| formula | space group | theory | result |
|---|---|---|---|
| Cd2 Cr3 O8 | P1̄, triclinic | r2SCAN+U shifted to the HSE06 gap | refractive index at long wavelengths 2.44; electronic permittivity 5.96; refractive index at 589 nm 3.05; birefringence at long wavelengths 0.441; birefringence at 589 nm 1.076; onset of direct absorption at 1 per μm 2.03 eV |
| Cu3 Sb4 Y3 | I4̄3d, cubic | r2SCAN shifted to the HSE06 gap | refractive index at long wavelengths 4.57; electronic permittivity 20.8; refractive index at 589 nm 5.16; onset of direct absorption at 1 per μm 0.81 eV; calculated onset above band gap 0.18 eV; onset of direct absorption at 10 per μm 1.41 eV |
| S2 Se2 Ta1 Tl3 | Fmm2, orthorhombic | r2SCAN+rVV10 shifted to the HSE06 gap | refractive index at long wavelengths 2.70; electronic permittivity 7.32; refractive index at 589 nm 2.99; birefringence at long wavelengths 0.015; birefringence at 589 nm 0.027; onset of direct absorption at 1 per μm 2.86 eV |
| C2 F6 Na2 O4 Sb2 | C2/c, monoclinic | r2SCAN shifted to the HSE06 gap | refractive index at long wavelengths 1.64; electronic permittivity 2.70; refractive index at 589 nm 1.67; birefringence at long wavelengths 0.187; birefringence at 589 nm 0.203; Abbe number 36 |
| Ba2 Be2 O6 Pu1 | R3̄m, rhombohedral | r2SCAN shifted to the HSE06 gap | refractive index at long wavelengths 1.89; electronic permittivity 3.57; refractive index at 589 nm 1.93; birefringence at long wavelengths 0.041; birefringence at 589 nm 0.049; Abbe number 29 |
| Cl8 Li2 Pb1 Th1 | P1̄, triclinic | r2SCAN shifted to the HSE06 gap + SOC | refractive index at long wavelengths 1.80; electronic permittivity 3.26; refractive index at 589 nm 1.85; birefringence at long wavelengths 0.084; birefringence at 589 nm 0.096; Abbe number 27 |
| Cu2 Mn1 Si1 Te4 | I4̄2m, tetragonal | r2SCAN+rVV10 shifted to the HSE06 gap | refractive index at long wavelengths 3.05; electronic permittivity 9.29; refractive index at 589 nm 3.72; birefringence at long wavelengths 0.105; birefringence at 589 nm 0.346; onset of direct absorption at 1 per μm 1.55 eV |
| CsLu(SeO4)2 | P-3 | r2SCAN shifted to the HSE06 gap | refractive index at long wavelengths 1.63; electronic permittivity 2.65; refractive index at 589 nm 1.64; birefringence at long wavelengths 0.014; birefringence at 589 nm 0.014; Abbe number 56 |
| C4H14Cl2N2O6Zn | C2/c | r2SCAN+rVV10 shifted to the HSE06 gap | refractive index at long wavelengths 1.62; electronic permittivity 2.61; refractive index at 589 nm 1.63; birefringence at long wavelengths 0.120; birefringence at 589 nm 0.127; Abbe number 57 |
| As1 F6 Sn1 Tl1 | P3, trigonal | r2SCAN+rVV10 shifted to the HSE06 gap | refractive index at long wavelengths 1.75; electronic permittivity 3.07; refractive index at 589 nm 1.79; birefringence at long wavelengths 0.070; birefringence at 589 nm 0.077; Abbe number 28 |
| C₁₄H₁₃N₃O₄S₂ | P1̄, triclinic | r2SCAN+rVV10 shifted to the HSE06 gap | refractive index at long wavelengths 1.89; electronic permittivity 3.58; refractive index at 589 nm 2.02; birefringence at long wavelengths 0.570; birefringence at 589 nm 0.802; onset of direct absorption at 1 per μm 2.94 eV |
| Ca1 Cl8 Co2 K1 | P1̄, triclinic | r2SCAN+U+rVV10 shifted to the HSE06 gap | refractive index at long wavelengths 2.94; electronic permittivity 8.67; refractive index at 589 nm 1.57; birefringence at long wavelengths 2.174; birefringence at 589 nm 0.363; onset of direct absorption at 1 per μm 0.43 eV |
| Ge1 Hg1 I2 | R3m, rhombohedral | r2SCAN+rVV10 shifted to the HSE06 gap | refractive index at long wavelengths 2.80; electronic permittivity 7.85; refractive index at 589 nm 3.19; birefringence at long wavelengths 0.026; birefringence at 589 nm 0.016; onset of direct absorption at 1 per μm 2.54 eV |
| Au1 Pb1 Rb1 S2 | Cmme, orthorhombic | r2SCAN+rVV10 shifted to the HSE06 gap | refractive index at long wavelengths 2.53; electronic permittivity 6.40; refractive index at 589 nm 2.79; birefringence at long wavelengths 0.036; birefringence at 589 nm 0.160; onset of direct absorption at 1 per μm 1.43 eV |
| C24H36N2O6S2 | P-1 | r2SCAN+rVV10 shifted to the HSE06 gap | refractive index at long wavelengths 1.77; electronic permittivity 3.12; refractive index at 589 nm 1.85; birefringence at long wavelengths 0.392; birefringence at 589 nm 0.513; Abbe number 8.8 |
| Al1 Rb3 S3 | C2/m, monoclinic | r2SCAN+rVV10 shifted to the HSE06 gap | refractive index at long wavelengths 1.85; electronic permittivity 3.41; refractive index at 589 nm 1.90; birefringence at long wavelengths 0.036; birefringence at 589 nm 0.042; Abbe number 23 |